First-principles data

When an O atom (bonded to 2 Hf at 1.95 to 1.97 Å with an angle of 112°; 4.5 Å from the defect's centre; 0.3 Å into the monoclinic HfO2 from the interface) at interstitial H (charge -1; 4.1 Å into the amorphous SiO2 from the interface) in a stack of HfO2 (monoclinic, (001) orientation) on SiO2 (amorphous) is calculated with PBEsol ΔSCF on HSE06 geometries (remark: atoms' shifts narrowly missed their lab check; one small model of the interface), the O 1s core-level shift (CLS) referenced to the same atom in the defect-free cell is -2.31 eV, the O 1s chemical shift due to initial-state effects, relative to the same atom in the defect-free system is -1.63 eV and the O 1s ΔBE, final-state part (with defect minus without, same atom) is -0.68 eV. We ran B3LYP-D4/C-PCM on the third transition state in the aqueous cleavage of the Ge-Ge bond of Ge(OH)3-GeH3 (a cluster model of germanium) by HF2⁻ with NH4⁺ (3 further explicit waters, etchant at 1 mol/L, its parts already together, associative path; at this point: H transfer) and found that its Ge–Ge(leaving group) distance is 4.265 Å and its magnitude of the unstable-mode frequency is 1018 cm-1. When a Zn atom (bonded to 4 O at 1.91 to 2.08 Å) (the lower in coupling of 2 such) in a-GaZnO (Ga:Zn = 1:5) (quenched sample no. 4, free of defects) is calculated with LAK on r2SCAN geometries (remark: such values missed their lab check; a learned potential made the glass), the ⁶⁷Zn NMR quadrupolar coupling parameter C_Q is 24.8 MHz. We ran PBEsol on HSE06 geometries on an O vacancy with added H (charge -1; 1.4 Å into the amorphous Al2O3 from the interface; nearest its centre are H at 0.0 Å, Al at 1.7 Å and Al at 1.7 Å) in a stack of Al2O3 on SiO2 (both amorphous) (remark: atoms' shifts narrowly missed their lab check; one small model of the interface; includes a wider rearrangement of the stack) and found that its defect-induced Al 2p BE shift in the initial-state approximation (one atom, 2.6 Å from the defect center) is -0.70 eV, its defect-induced O 1s BE shift in the initial-state approximation (one atom, 2.6 Å from the defect center) is -0.07 eV, its defect-induced Al 2p BE shift in the initial-state approximation (one atom, 2.7 Å from the defect center) is -0.67 eV, its defect-induced O 1s BE shift in the initial-state approximation (one atom, 2.7 Å from the defect center) is -0.13 eV, its defect-induced O 1s BE shift in the initial-state approximation (one atom, 2.9 Å from the defect center) is -0.54 eV and its defect-induced Al 2p BE shift in the initial-state approximation (one atom, 2.9 Å from the defect center) is -0.09 eV. We ran RPBE//rev-vdW-DF2 on the reaction AlH3(N(CH3)3)* → AlH2(N(CH3)3)* + H* on Al/Ir-terminated IrAl(110) precovered with 2.9 PF3 per nm² (cell cross-section 1.02 nm^2) (remark: a bond is so stretched that an adsorbate may be little more than its pieces; it may split as it lands) and found that its energy barrier for the surface reaction from the adsorbed initial state is 0.27 eV. When atomic carbon adsorbed on the aluminum-terminated (110) surface of Al3Ti (1.4 C/nm², most stable site) is calculated with rev-vdW-DF2 (remark: this method missed its lab check on pure metals), the energy of adsorption per C atom from CH4 gas, releasing 2 H2 to the gas phase (negative for an exothermic reaction) is 2.16 eV. We ran HSE06 on Ni at the Cd position in ordered Mg0.75Cd0.25Te in P-43m (atomically ordered alloy) (remark: this method missed its lab check on levels) and found that its zero-phonon line (ZPL) for hole capture at q = -1 is 1.66 eV, its relaxation energy for hole capture in charge state -1 is 0.20 eV, its mean energy of the phonons coupled to hole capture by a centre of charge -1 is 30 meV, its lower bound on the electron–phonon coupling strength (Huang–Rhys S) for hole capture at defect charge -1 is 6.5, its classical barrier ΔEb for non-radiative hole capture in the -1 charge state is 2.72 eV and its PL band maximum ħω_max for radiative capture of a VBM hole in charge state -1 is 1.46 eV. When N on Si's site next to Se on Si's site in diamond cubic Si in Fd-3m (charge 0, spin 1/2, about C3v symmetry, nucleus: Se with 3 Si at 2.42 to 2.43 Å, part of the defect, 2.42 Å from the atom with the most spin) is calculated with PBEsol on HSE06 geometries (remark: the cell is far too small for this state; sensitive to the k-mesh; the isotropic part lacks core polarization; in a test radical the isotropic part was over 25% off the all-electron value), the isotropic part of the ⁷⁷Se hyperfine interaction is 550 MHz and the uniaxial hyperfine parameter (A∥ − A_iso)/2 of selenium-77 is 4.43 MHz.